According to LAK on r2SCAN geometries, an O atom (bonded to 2 Ga and 1 Zn; 3.95 Å from the defect) at interstitial H (charge +1; as a hydroxyl; nearest metals Zn at 2.3 Å, Zn at 2.3 Å, Zn at 2.4 Å, Zn at 2.6 Å and Zn at 2.9 Å) in gallium zinc oxide (amorphous, 1 Ga per 5 Zn) (remark: such values missed their lab check; a learned potential made the glass) has a nuclear quadrupole coupling constant C_Q of ¹⁷O of 5.63 MHz.

At the HSE06 on r2SCAN geometries level, an O atom (bonded to 3 Ga at 1.84 to 1.89 Å) (the 4th highest in coupling of 4 such) in amorphous Ga2O3 (a-Ga2O3) (defect-free, quenched sample 5) (remark: such values missed their lab check; a learned potential made the glass) shows a nuclear quadrupole coupling constant C_Q of ¹⁷O of 3.54 MHz.